Simulation summary

TiCu₃Zn (Cmcm), (1 0 0) facet; DFT-r2SCAN; work function 4.45 eV
half-Heusler MgPdSb (F4̄3m), (1 0 0) facet; DFT-r2SCAN; work function 4.30 eV
MnCu (P4/mmm), (1 0 1) facet; DFT-r2SCAN; work function 4.25 eV
PtTh₃Te₂ (C2/m), (1 0 1̄) facet; r2SCAN+rVV10; work function 3.18 eV
Ti₆CN₂ (P4₂/mnm), (1 0 3) facet; DFT-r2SCAN; work function 2.93 eV
LaOsGe₃ (I4mm), (1 0 0) facet; DFT-r2SCAN; work function 4.14 eV
Y5Ge2Sb2 (Cmce), (100) surface; DFT-r2SCAN; work function 4.11 eV
YRhGe₂ (Cmcm), (1 1 1) facet; DFT-r2SCAN; work function 3.93 eV
NbW₂Mo₈ (C2/m), (1 1 2) facet; DFT-r2SCAN; work function 4.54 eV
SrPd₂Sb₂ (P4/nmm), (1 0 0) facet; DFT-r2SCAN; work function 4.06 eV
Sc₆CP₂ (P2₁/c), (1 0 0) facet; DFT-PBEsol; work function 2.91 eV
Sc₆Fe₂Tl (Immm), (1 0 0) facet; DFT-r2SCAN; work function 2.92 eV
Zr₂CuSi₄ (Cmcm), (0 6 1) facet; DFT-r2SCAN; work function 4.56 eV
NiRhB (Pnma), (1 1 2) facet, no spin; DFT-r2SCAN; work function 5.04 eV
Mg₄CuIn₃ (P4/mmm), (1 1 0) facet; DFT-r2SCAN; work function 3.98 eV
Ta₂NiAs (P2₁/m), (1 1 2̄) facet, no spin; DFT-PBEsol; work function 4.46 eV
LiSc₄Ge₄ (Pnma), (1 0 1) facet; DFT-r2SCAN; work function 3.75 eV
V₂C (divanadium carbide) (P3̄m1), (011̄1) facet; DFT-r2SCAN; work function 4.70 eV
La5Pt2O12 (C2/m), (11-2) surface; DFT-r2SCAN; work function 4.92 eV
TiNiSb (F-43m), (100) surface; r2SCAN+rVV10; work function 4.08 eV
CoAl₆ (Cmcm), (1 1 0) facet, no spin; DFT-PBEsol; work function 4.35 eV
B2 MnZn, (1 1 0) facet; DFT-r2SCAN; work function 4.57 eV
Ti₃Ru₄Si (R3̄m), (101̄0) facet; DFT-r2SCAN; work function 3.84 eV
HfCoGa₅ (P4/mmm), (1 0 2) facet, no spin; DFT-r2SCAN; work function 4.35 eV
tetragonal Nb₅Ge₃, (1 1 2) facet; DFT-r2SCAN; work function 3.77 eV
CaPtZn₂ (Cmcm), (1 1 2) facet; DFT-r2SCAN; work function 3.45 eV
VPtAl (P63/mmc), (11-20) surface; DFT-r2SCAN; work function 4.72 eV
Sb₃Te₂ (R3̄m), (011̄2) facet; r2SCAN+rVV10; work function 4.29 eV
Pd9Te4 (P21/c), (011) surface; DFT-r2SCAN; work function 4.68 eV
Li₂Ca₂Cu₁₅ (R3̄m), (011̄2) facet; DFT-r2SCAN; work function 3.58 eV
Sc₃Ru₂Au (P3̄m1), (101̄3) facet; DFT-r2SCAN; work function 3.92 eV
Sc₂RhAl (P4/mmm), (1 0 3) facet; DFT-r2SCAN; work function 3.65 eV